Computed values

compound & space group & theory & result \\
\hline
orthorhombic Hf$_{2}$SnSiO$_{8}$ & Pmm2, #25 & SevenNet-l3i5 (machine-learned potential) & maximum zone-centre vibrational frequency of the computational cell 1024 cm⁻¹ \\
cubic In$_{4}$PN$_{3}$ & P-43m, #215 & MACE-MPA-0 (machine-learned potential) & maximum zone-centre vibrational frequency of the computational cell 472.5 cm⁻¹; mixing energy relative to InP and InN in the F-43m structure 82.05 meV/atom \\
trigonal ordered AlP$_{0.5}$Sb$_{0.5}$ & P3m1, #156 & PBEsol & maximum zone-centre vibrational frequency of the computational cell 411.6 cm⁻¹ \\
monoclinic Al$_{2}$ScGaN$_{4}$ & Cm, #8 & r2SCAN & maximum zone-centre vibrational frequency of the computational cell 734.2 cm⁻¹ \\